{"compound": "Pd2Ge", "space_group": "I4/mmm", "system": "(100) surface, 13.9 Å film", "method": "r²SCAN", "DOS within ~0.2 eV of EF [states/eV per atom]": 0.397}
{"compound": "Pd10Au2SbAs", "space_group": "I4/mmm", "method": "r²SCAN", "theoretical energy gap [eV]": 0.00}
{"compound": "Sr₃Mg₂ (101) surface", "space_group": "#123", "system": "12.3 Å thick film", "method": "MS-PBEl", "remark": "doubtful", "DOS within ~0.2 eV of EF [states/eV per atom]": 0.928}
{"compound": "BaY4In5", "space_group": "P4/mmm", "system": "(110) surface, 10.7 Å film", "method": "r2SCAN+SOC", "DOS within ~0.2 eV of EF [states/eV per atom]": 0.662}
{"compound": "Ti₂Al (10-10) surface", "space_group": "#194", "system": "7.8 Å thick film", "method": "DFT-LDA", "DOS within ~0.2 eV of EF [states/eV per atom]": 1.667}
{"compound": "ZrNb₂Mo₂ (001) surface", "space_group": "#63", "system": "9.3 Å thick film", "method": "r²SCAN", "E_surf [J m-2]": 2.26}
{"compound": "Nb₆InS₈", "space_group": "#143", "system": "neutral S interstitial (Sᵢ), pure-element reservoirs, 30-atom supercell", "method": "r2SCAN-L", "remark": "doubtful: it includes the strain energy of another functional's geometry", "defect formation energy [eV]": 0.70}
{"compound": "Ir₃RhAl₆", "space_group": "#156", "system": "neutral Al monovacancy (VAl) (site 3 of 6), 30 atoms per supercell", "method": "TPSS", "DOS within ~0.4 eV of EF [states/eV per atom]": 0.420}